Simulation summary

Q: What does r2SCAN with half a core hole give for an O atom (of a hydroxyl; neighbours In at 2.05 Å (which has 6 O), In at 2.12 Å (6 O); H at 0.978 Å; 0.98 Å from the defect) at interstitial H (charge +1; as a hydroxyl; nearest metals Ga at 2.3 Å, In at 2.5 Å, Zn at 2.5 Å, In at 2.8 Å and In at 3.4 Å) in amorphous InGaZnO4 (1 eV broadening, energy scale calibrated to ZnO's measured peak) (remark: such values missed their lab check; a learned potential made the glass; includes a lasting rearrangement of the glass)?
A: The E_onset (O K-edge, σ = 0.25 Mb) is 533.45 eV, the centroid energy of the O K-edge absorption spectrum between 528 and 548 eV is 540.24 eV, the O K-edge NEXAFS peak position (1st of 2) is 535.3 eV and the E_peak (O K-edge XAS, 2nd of 2 peaks) is 540.2 eV.